[r²SCAN] La2Cu2O5 [C2/m, monoclinic]: N(E) within ~0.4 eV of EF = 0.223 states/eV per atom
[r²SCAN] Co6PdNi [P3m1, trigonal], Cu_{Co} (site 5 of 6), 4.17% Cu doping: N(E) within ~0.4 eV of EF = 0.785 states/eV per atom, spin polarisation near the Fermi level = -66.89 %, net spin magnetization integrated over the cell = 46.21 μB, largest atomic spin magnetic moment = 2.057 μB
[r2SCAN+rVV10] Mn2Ni3Ge [R-3m, rhombohedral]: N(E) within ~0.4 eV of EF = 0.517 states/eV per atom, spin polarisation near the Fermi level = -17.84 %, largest atomic spin magnetic moment = 4.024 μB
[TASK] InAlAs2 [Amm2], neutral As vacancy (next to 3 Al, 1 As and 1 In), 48-atom cell: N(E) within ~0.4 eV of EF = 0.241 states/eV per atom
[PBEsol] Sr3Mg4La [P4/mmm, tetragonal], Ca_{Sr} (8-fold site), 1-in-12 replacement: N(E) within ~0.4 eV of EF = 0.930 states/eV per atom
[SCAN+rVV10] ZrRhNiIn [F-43m, cubic], neutral V_{Rh}, simulation box of 32 atoms: N(E) within ~0.4 eV of EF = 0.704 states/eV per atom
[MS-PBEl] V6PtGa [Pm-3, cubic]: N(E) within ~0.4 eV of EF = 1.113 states/eV per atom
[PBEsol] Ti3Nb3Ir2 [R32, rhombohedral]: N(E) within ~0.4 eV of EF = 0.837 states/eV per atom
[PBEsol] TiTa3V8 [P3m1, trigonal], neutral v_{Ta} (next to 1 Ta, 3 Ti and 12 V), simulation box of 36 atoms: N(E) within ~0.4 eV of EF = 1.218 states/eV per atom
[PBEsol] Zr2TaWSi2 [Pmn21, orthorhombic]: N(E) within ~0.4 eV of EF = 0.309 states/eV per atom
[vdW-DF3-opt2] niobium gallium carbide [R-3m, rhombohedral], Pb_{Ga}, 1-in-7 replacement: N(E) within ~0.4 eV of EF = 0.498 states/eV per atom
[r²SCAN] VW3 [Fm-3m, cubic], neutral v_{W} (next to 8 W), simulation box of 32 atoms: N(E) within ~0.4 eV of EF = 0.555 states/eV per atom
[HISS] Au4GeBi2 [P21/m, monoclinic]: N(E) within ~0.4 eV of EF = 0.326 states/eV per atom
[LDA] 2H-TaSe2 [P63/mmc], Sn substituting for Se, 1 in 16 (remark: doubtful: the cells may differ in a second way, such as a distortion that only some of them made, so their differences needn't come from the stated change): N(E) within ~0.4 eV of EF = 0.606 states/eV per atom
[r2SCAN+SOC] TaNbC2 [P-1], neutral C vacancy (site 5 of 5), 32-atom cell: N(E) within ~0.4 eV of EF = 0.340 states/eV per atom
[r2SCAN+SOC] Hf2Ta3VC6 [P3m1]: N(E) within ~0.4 eV of EF = 0.289 states/eV per atom
[r2SCAN+SOC] Sr5InGa5 [P-6m2, hexagonal], neutral V_{Ga} (4-fold site), simulation box of 33 atoms: N(E) within ~0.4 eV of EF = 0.508 states/eV per atom
[r²SCAN] Ru2NiAgAl6 [C2, monoclinic]: N(E) within ~0.4 eV of EF = 0.182 states/eV per atom
[HSEsol] Hf2TiNbSi8 [Pm, monoclinic], Zr_{Hf} (site 1 of 2), 1-in-4 replacement: N(E) within ~0.4 eV of EF = 0.271 states/eV per atom
[r2SCAN+rVV10] Ti2CrIr [P4/mmm, tetragonal]: N(E) within ~0.4 eV of EF = 0.825 states/eV per atom
[r2SCAN+rVV10] tungsten diarsenide [C2/m, monoclinic], neutral As_{W}, simulation box of 36 atoms: N(E) within ~0.4 eV of EF = 0.350 states/eV per atom
[optB88-vdW] BaSrPd2Zn2 [P-3m1, trigonal], Au_{Zn}, 1-in-8 replacement (remark: doubtful): N(E) within ~0.4 eV of EF = 0.399 states/eV per atom
[AM05] Sc3O [P63/mcm, hexagonal], neutral C_{i}, simulation box of 24 atoms: N(E) within ~0.4 eV of EF = 1.050 states/eV per atom
[rVV10] ordered SrMg0.5Zn0.5 [R3m, rhombohedral], Sn_{Mg}, 1-in-7 replacement: N(E) within ~0.4 eV of EF = 0.920 states/eV per atom